DFT results

With PET-OMat-S (machine-learned potential), we obtain for ZnMgS2 (#115) (+2% equibiaxial strain in (001), other strain components zero) a strain-induced change in total energy of 6.843 meV per atom and a mean in-plane stress σ∥ (positive = tensile) of 2.440 GPa.

With r2SCAN+D3(BJ), we obtain for TiZrHfS6 (#156) ([11-20] axis strained uniaxially by +1.5%) a strain-induced change in total energy of 2.050 meV per atom and a uniaxial stress (+ tensile, − compressive) of 2.024 GPa.

Calculations on Pb3SeTe2 (#71) (+1% biaxial strain parallel to (001)) with DFT (r2SCAN) yield a strain-induced change in total energy of 1.760 meV per atom and a mean in-plane stress σ∥ (positive = tensile) of 0.836 GPa.

With DFT (r2SCAN), we obtain for indium monosulfide (InS) (#58) (-1.5% biaxial strain parallel to (010)) a strain-induced change in total energy of 2.095 meV per atom and a mean in-plane stress σ∥ (positive = tensile) of -0.926 GPa.

Calculations on Cu2PdFe (#99) (+2% axial strain along [100] at fixed cross-section) with EAM (force field) yield a strain-induced change in total energy of 2.689 meV per atom and a uniaxial stress (+ tensile, − compressive) of 3.311 GPa.

With PET-MAD-S 1.6 (machine-learned potential), we obtain for TaIrSi (F-43m) (-3% uniaxial strain along [111]) a strain-induced change in total energy of 14.12 meV per atom and a uniaxial stress (+ tensile, − compressive) of -8.759 GPa.

Calculations on In2ScYN4 (#25) ([001] axis strained uniaxially by -2%) with MS1 yield a strain-induced change in total energy of 5.245 meV per atom and a uniaxial stress (+ tensile, − compressive) of -6.022 GPa.

Calculations on MgTe (R-3m) (+1% biaxial strain in the (0001) plane, other dimensions held) with DFT-LDA yield a strain-induced change in total energy of 1.708 meV per atom and a mean in-plane stress σ∥ (positive = tensile) of 0.857 GPa.

With PET-OMAD-S (machine-learned potential), we obtain for Sc2S2Te (#71) (+4.5% equibiaxial strain in (100), other strain components zero) a strain-induced change in total energy of 34.98 meV per atom and a mean in-plane stress σ∥ (positive = tensile) of 4.607 GPa.

Calculations on Mg3BN3 (P4/mmm) (-2% biaxial strain in the (001) plane) with PET-MAD-S 1.6 (machine-learned potential) yield a strain-induced change in total energy of 8.173 meV per atom and a mean in-plane stress σ∥ (positive = tensile) of -6.393 GPa.

Calculations on AlIn2BAs4 (#38) (+0.75% biaxial strain parallel to (001)) with DFT (PBEsol) yield a strain-induced change in total energy of 0.779 meV per atom and a mean in-plane stress σ∥ (positive = tensile) of 0.725 GPa.

With GFN1-xTB (tight binding), we obtain for B3NP2 (Imm2) (+3% uniaxial strain along [010]) a strain-induced change in total energy of 11.68 meV per atom and a uniaxial stress (+ tensile, − compressive) of 12.47 GPa.